Crystal  Symmetry  Case  Theory  Remark  Result
monoclinic Cu$_{2}$SbTe$_{3}$  Cc  (010) slab, 22.0 Å film  HSE06  -  density of electronic states g(E) within roughly 0.2 eV on either side of the Fermi level 0.387 states/eV per atom
PuGe3  Pm-3m  -  PBEsol+D3(BJ)  not the ground state  density of electronic states g(E) within roughly 0.2 eV on either side of the Fermi level 1.598 states/eV per atom; average electron speed at the Fermi level 2.103 10⁵ m/s; spin polarization near E$_{F}$ 61.56 %; largest atomic spin magnetic moment 4.569 μ_B